INT2 for Ga–Sb cleavage by HF in the GaSb cluster model Ga(OH)₂(H₂O)-SbH₂ in aqueous solution (3 further explicit waters, etchant at 1 mol/L, a path on which the metal first binds the new group; at this point: with the bond broken and a new group other than water on the metal) was studied in B3LYP-D4/C-PCM, where its ∠(new bond, bond to LG) equals 121 degrees.